Computed values

Task: estimate the DFT-r2SCAN result for O in an interstitial position complexed with O in an interstitial position (O_i–O_i) in β-Si3N4 [P63/m, No. 176] (charge 0, C1 symmetry, atom: the defect's O with the shorter distance to its nearest Si, with 2 Si as neighbours) (remark: further local modes may be missing).
Answer: ∠(Si–O–Si) 109 °

Task: estimate the DFT-r2SCAN result for interstitial H next to interstitial O in alpha-quartz SiO2 [P3221] (charge -1, C1 symmetry, atom: the defect's O, with 2 Si as neighbours).
Answer: ∠(Si–O–Si) 134 °